First-principles data

With r²SCAN, we obtain for the (001) surface of HfGeO4 (I41/a) (ending in 2 O over HfGe) an outward displacement of the outermost O atoms relative to the slab centre of 0.02 Å.
With r²SCAN, we obtain for the (10-10) surface of CaAuP (P63/mmc) (ending in half a plane of Ca over AuP) an outward displacement of the outermost Ca atoms relative to the slab centre of -0.44 Å.
With r2SCAN+rVV10, we obtain for the (0001) surface of C18H6Ca3O12 (R-3) (ending in Ca over 3 O) an outward displacement of the outermost Ca atoms relative to the slab centre of -1.67 Å.
With r²SCAN, we obtain for the (10-10) surface of NdAuIn (P-62m) (ending in half a plane of NdAuIn over In) an outward displacement of the outermost Nd atoms relative to the slab centre of -0.24 Å, an outward displacement of the outermost In atoms relative to the slab centre of 0.26 Å and an outward displacement of the outermost Au atoms relative to the slab centre of -0.29 Å.
With r²SCAN, we obtain for a (001) slab of InPd2Sr2 (No. 15) (outermost layer half a plane of In, subsurface Sr) an outward displacement of the outermost In atoms relative to the slab centre of -0.16 Å.
With r2SCAN+U, we obtain for a (0001) slab of MnO6PtTe (No. 163) (outermost layer half a plane of Mn, subsurface 3 O) an outward displacement of the outermost Mn atoms relative to the slab centre of -0.86 Å.
Calculations on a (001) slab of BiO7Y3 (No. 2) (outermost layer half a plane of Bi, subsurface O) with r²SCAN yield an outward displacement of the outermost Bi atoms relative to the slab centre of 0.12 Å.
Calculations on a (110) slab of Y2(CN2)3 (yttrium carbodiimide) (No. 12) (outermost layer CN2, subsurface Y) with r²SCAN yield an outward displacement of the outermost C atoms relative to the slab centre of -0.10 Å.
With r²SCAN, we obtain for a (10-1) slab of β-As3V4 (outermost layer As, subsurface V and VAs) an outward displacement of the outermost As atoms relative to the slab centre of 0.10 Å.
Calculations on the (10-11) surface of YMn6Ge6 (P6/mmm) (ending in half a plane of Y over Ge) with r²SCAN yield an outward displacement of the outermost Y atoms relative to the slab centre of 0.01 Å.
Calculations on the (111) surface of DyIr2B2 (Fddd) (ending in Dy over B) with r²SCAN yield an outward displacement of the outermost Dy atoms relative to the slab centre of -0.27 Å.
With r2SCAN+U, we obtain for the (201) surface of Ca5MnO6 (C2/m) (ending in half a plane of Mn over O) an outward displacement of the outermost Mn atoms relative to the slab centre of -0.27 Å.